Simulation summary

Task: estimate the vdW-DF-cx result for Sn2Ge2SSe7 in Cm.
Answer: volume 24 A^3/atom

Q: What does DFT (LDA) give for monoclinic TaSbO<sub>5</sub> in Pm (-0.8% equibiaxial strain in (100))?
A: The volume is 13 A^3/atom.

Q: What does DFT-PBEsol give for tetragonal Li<sub>3</sub>PS<sub>4</sub> (lithium orthothiophosphate) in I-42m (pressurized to 2.5 GPa)?
A: The volume is 18 A^3/atom.

Task: estimate the DFT-PBEsol result for cattierite (cobalt disulfide).
Answer: density of states within about 0.4 eV of the Fermi energy 0.581 states/eV per atom, degree of spin polarisation around E<sub>F</sub> 22.87 % and highest spin magnetic moment among all atomic sites 0.702 μ_B
In the lab, it shows an ordered moment of 0.9 μB (pyrite type, for Co, neutron diffraction and NMR).

Q: What does DFT-PBE give for SrPbTi2O6 in P4mm (at 5 GPa)?
A: The unit-cell parameter a is 5.527 Å, the lattice constant c is 3.982 Å, the crystal density is 6.643 g/cm^3, the ⟨d<sub>NN</sub>⟩ is 2.049 Å, the shortest Ti–X distance (X in the first shell) is 1.841 Å and the maximum first-shell Ti–neighbour separation r<sub>max</sub> is 1.962 Å.

Task: estimate the rSCAN result for orthorhombic ordered Sn<sub>0.25</sub>Si<sub>0.75</sub> in Fmm2 (+5.4% [100]/[001] shear strain).
Answer: ΔE vs. the undeformed cell 9.749 meV per atom and τ 2.329 GPa

Q: What does DFT-PBE give for hexagonal Ba-Fe-Al compound BaFe<sub>2</sub>Al<sub>9</sub> in P6/mmm?
A: The formation enthalpy is -0.3 eV per atom.

Q: What does DFT (r2SCAN) give for tetragonal Mn-Fe-Ni compound MnFe<sub>2</sub>Ni<sub>9</sub> in P4/mmm (+1% equibiaxial strain in (001))?
A: The magnetic moment is 1.3 μ_B/atom.